Simulation summary

The (100) surface of rock-salt BaTe [Fm-3m] was studied in r²SCAN, where its surface energy equals 0.29 J m⁻².

Within r²SCAN, Co1 Ni1 Pt1 [No. 151] is found to have a crystal density of 13.98 g cm⁻³, an energy relative to competing phases of 29 meV per atom, an E_coh per atom of 5.11 eV/atom and a density of states at the Fermi level of 0.81 per eV per atom.

Within r²SCAN, RbPt2Cd3 [P6/mmm] is found to have a magnetic moment per atom of 0.00 μB/atom.

Within HSE, Be3 Ca3 O12 Te2 [No. 230] is found to have a computed E_gap of 5.38 eV.

Within r²SCAN, B4 Cr3 Ge1 [No. 187] is found to have an average volume per atom of 9.3 A^3/atom.

Al1 Fe1 Ru1 V1 [No. 216] (temperature: 300) was studied in Boltzmann equation in PET-MAD, on a structure that the potential relaxed and DFT didn't, where its coherence fraction κC/κL at 300 K (MLIP, BTE) equals 0.30 %, its MLIP-BTE ratio of four-phonon to total scattering for heat-conducting modes at T = 300 K equals 3.9 %, its phonon mean-free-path at a normalised accumulated thermal conductivity of 0.5 at 300 K (Peierls–Boltzmann equation, ML interatomic potential) equals 73.2 nm, its a-axis lattice thermal conductivity at 300 K (BTE, machine-learned potential) equals 34.82 W/mK, its MLIP-BTE κl ∥ b at 300 K equals 34.82 W/mK and its c-axis lattice thermal conductivity at 300 K from the Boltzmann transport equation with a machine-learned potential equals 34.82 W/mK.

Within PBEsol, of the electrons alone, at long wavelengths, Al1 Be1 Ga1 O6 Ti1 [No. 8] is found to have a refr. index of 2.155 and a birefringence of 0.243.

γ-tantalum oxide nitride was studied in Boltzmann equation in r²SCAN, where its proportion of κL due to wave-like phonon tunnelling at 300 K (Boltzmann equation, r2SCAN) equals 4.31 %, its κL,max/κL,min at 300 K (r2SCAN, BTE) equals 1.84, its minimum over directions of the lattice thermal conductivity κl at 300 K from r2SCAN Boltzmann transport equals 6.68 W/mK, its average relative linewidth ⟨Γ/ω⟩ at 300 K from the r2SCAN phonon Boltzmann equation equals 1.92 % and its directionally averaged lattice thermal conductivity κL at 300 K from the r2SCAN phonon BTE equals 8.63 W/mK.

Within Meep, on r²SCAN, Ta2N [P-31m] is found to have a wire-grid extinction ratio (ER) at λ = 365 nm of 35.5 dB and a transmission of the wire grid at 365 nm of 64 %.

La16As2O16Te3Se2 [C2/m] was studied in Meep, on r²SCAN+rVV10 with the gap of HSE06, where its wire-grid extinction ratio (ER) at λ = 193 nm equals 37.3 dB and its transmission of the wire grid at 193 nm equals 24 %.

Ag5 Na1 O9 Si3 [No. 14] was studied in r²SCAN, where its magnetic moment per atom equals 0.00 μB/atom.

Within r²SCAN+U, the (001) surface of MgNiO2 [I41/amd] is found to have a surface energy of 1.11 J m⁻².

Al1 Fe1 Rh1 Ti1 [No. 131] was studied in r²SCAN, where its K0 equals 191 GPa.

B-V2O5 [C2/c] was studied in r²SCAN+U, where its crystal density equals 4.23 g cm⁻³. Experimentally, V2O5 (orthorhombic, Pmmn) has a density of 3.35 g/cm³ (theoretical density).

Within GGA-PBEsol, Cs2HgCdF6 [Fm-3m] is found to have an average volume per atom of 18.4 A^3/atom.

Within r²SCAN, B20 osmium monosilicide is found to have a crystal density of 13.46 g cm⁻³ and an E_coh per atom of 6.77 eV/atom. When it is measured, the density is 13.71 g/cm³ (FeSi type).

Within r²SCAN, the (11-20) surface of Be2 Ni3 Si1 [No. 164] (no spin) is found to have a work function φ of 5.14 eV.

Within r²SCAN, SrHf(BO3)2 [R-3] is found to have a K0 of 112 GPa.

Within r²SCAN, Al2 Ca2 Dy2 Ni1 O11 Sr2 [No. 12] is found to have an average volume per atom of 12.4 A^3/atom.

In5 Na1 Te8 [No. 119] was studied in r²SCAN+rVV10, where its G-modulus equals 9 GPa and its Young's modulus E equals 24 GPa.

Within the Boltzmann equation for a metal (r²SCAN, scaled by Ziman's formula, with PBEsol's spin-orbit correction), Th3Si2Se [Immm] (spin-orbit: if heavy) is found to have a Ziman resistivity ρe-ph at T = 77 K (r²SCAN plus SOC correction, if any) of 3.77 μΩ-cm.

GaAl4As5 [R3m] was studied in r²SCAN, where its computed E_gap equals 1.68 eV.

LiAlGe6 [P-1] (temperature: 900, bands: hse06, carriers: holes, doping: 19) was studied in r²SCAN's bands fitted to HSE06's (with spin-orbit coupling), where its band-gap energy of the bands employed, from HSE06 with spin-orbit coupling (SOC) equals 0.50 eV.

Within r²SCAN, lanthanum gallium garnet [No. 230] is found to have a r²SCAN fraction of the positive part of CTE(300 K) compensated by modes with γi < 0 of 0.00 % and a mean linear thermal expansion coefficient at 300 K within the full quasi-harmonic approximation (r2SCAN) of 7.4 ppm/°C.